Simulation summary

Q: What does hybrid DFT (HSE06) give for the ZrSeS2 (102) surface [No. 11] (outermost layer half a plane of S, subsurface Se, half a plane of S and Zr, from the bulk band edges)?
A: The conduction band minimum below the vacuum level is 4.48 eV.

Q: What does CCSD(T) embedded in RPA+ give for diffusion of nitrogen-site carbon via nitrogen vacancies in Si3N4 (β-phase, neutral) (remark: In r2SCAN a form with the empty site further from the guest, or the host further rearranged, lies up to 0.4 eV below the lowest compact form; The program warned of excitonic_instability at the lowest form or on the highest hop, so an electronic state may not be the lowest; At the highest saddle the closed shell isn't the lowest electronic state; this method missed its lab check)?
A: The migration barrier at least along [0 0 1] is 5.27 eV.

Task: estimate the r2SCAN with HSE06 band edges result for silver-site strontium (SrAg) in AgCd2GaS4 [No. 121].
Answer: donor level (+/0) above Ev 2.07 eV and donor level (+/0) below Ec 0.03 eV

Task: estimate the DFT (r2SCAN) result for the zinc-blende BeS (110) surface (outermost layer BeS, subsurface BeS).
Answer: change in distance of the outermost Be atoms from the slab midplane on relaxation -0.38 Å and change in distance of the outermost S atoms from the slab midplane on relaxation 0.09 Å

Q: What does r2SCAN with HSE06 band edges give for Eu on Sc's site in ScWN3 [R3c] (remark: further charges may be stable)?
A: The number of unpaired electrons in the +1 charge state is 5, the number of unpaired electrons in the 0 charge state is 6 and the number of unpaired electrons in the -1 charge state is 7.

Q: What does DFT (r2SCAN) give for a randomly mixed alloy of SrN1.5O0.5 [No. 139]?
A: The formation energy is -0.92 eV atom⁻¹.

Task: estimate the r2SCAN with HSE06 band edges result for zinc-site nickel (NiZn) in ZnAlON [No. 26] (in equilibrium with the host's decomposition products) (remark: further charges may be stable).
Answer: defect formation energy at the valence band maximum (q = +2) 2.62 eV, defect formation energy at the valence band maximum (q = +1) 1.67 eV, defect formation energy at the valence band maximum (q = 0) 2.66 eV, defect formation energy at the valence band maximum (q = -1) 5.72 eV and defect formation energy at the valence band maximum (q = -2) 9.86 eV

Q: What does hybrid DFT (HSE06) give for the (111) surface of Cu3GaAl2Se6 [C2] (ending in 3 Cu over 3 Se, 3 Cu, 3 Se and 3 Al, from the bulk band edges)?
A: The conduction band minimum below the vacuum level is 3.82 eV.

Q: What does r2SCAN+rVV10 give for electron self-trapping in Ba3S4I2 [No. 15]?
A: The trapping energy is 1.12 eV, the depth of the level below the bottom of the conduction band is 2.29 eV and the distortion energy E_dist is 1.17 eV.

Q: What does DFT (r2SCAN) give for a randomly mixed alloy of MgMo0.65W0.35O4 [No. 13]?
A: The mean atomic volume is 10.9 Å3/atom.

Task: estimate the DFT (r2SCAN) result for the Ti2S3 (11-23) surface [No. 148] (outermost layer half a plane of Ti, subsurface 3 S).
Answer: surface energy per unit area 0.56 J m-2

Task: estimate the hybrid DFT (HSE06) result for the CoMn(PO4)2 (10-1) surface [No. 11] (outermost layer 2 O, subsurface O, from the bulk band edges).
Answer: conduction band minimum below the vacuum level 6.60 eV